1. tetragonal MgIn$_2$ZrN$_4$ in #121: DFT (r2SCAN) volume 14.9 A^3/atom